Calculated properties

According to PBE, a (11-20)-oriented rhombohedral Cd3HgSeTe3 surface [R3m] (t_film = 4.5 Å) has an electron affinity of 3.2 eV.
At the PBEsol level, a film with its surfaces parallel to the (11-20) planes of ordered Sc0.5Al0.5N (around 8 Å thick, {110} surface in the parent cubic setting, substitutional B on the outermost Al sites) shows an electron affinity of 3.1 eV.
According to PBEsol, a (111)-oriented antifluorite dimagnesium germanide surface [Fm-3m] (t_film = 11.0 Å) has an electron affinity of 2.9 eV.
At the LDA level, a sheet of InGaSe2 [R3m] (4 layers) (remark: doubtful) shows an electron affinity of 4.5 eV.
According to MS2, a sheet of WSSe (remark: doubtful) has an electron affinity of 3.5 eV.
At the r2SCAN level, a (100)-oriented tetragonal BrCl4Cs2ITi surface [I4mm] (t_film = 7.4 Å) shows an electron affinity of 4.7 eV.
According to PBEsol, the (11-20) surface of InGaSbAs [P3m1] (4.4 Å film) has an electron affinity of 3.7 eV.
According to PBE+D3(BJ), the (010) surface of GeSiO4 [Cmmm] (12.3 Å film) has an electron affinity of 5.4 eV.
According to PBE0@PBE, a (11-20)-oriented trigonal AlIn2Sb3 surface [P3m1] (t_film = 6.8 Å) has an electron affinity of 4.1 eV.
At the LDA level, the (100) surface of LaLuO3 [Pnma] (11.8 Å film) shows an electron affinity of 2.4 eV.
At the PBEsol level, the (010) surface of InGa3As4 [Cm] (8.3 Å film) shows an electron affinity of 3.8 eV.
According to HSE06, a Sb dopant on a Te site in a sheet of tungsten(IV) telluride (12.5% Sb-doped, at an in-plane biaxial strain of +1%) (remark: doubtful) has an electron affinity of 4.7 eV.
According to PBE+D4, the (110) surface of BaSrO2 [P4/mmm] (8.2 Å film) has an electron affinity of 1.2 eV.
According to HSEsol, a (11-20)-oriented hexagonal AsBeNa surface [P63/mmc] (t_film = 3.8 Å) has an electron affinity of 2.4 eV.
According to r2SCAN, a 2D slab of trigonal HfSSe [P3m1] (1 layer thick) (remark: doubtful) has an electron affinity of 5.0 eV.
According to LDA, a 2D slab of rhombohedral BiSbSe2Te [R-3m] (layer count 3) has an electron affinity of 5.1 eV.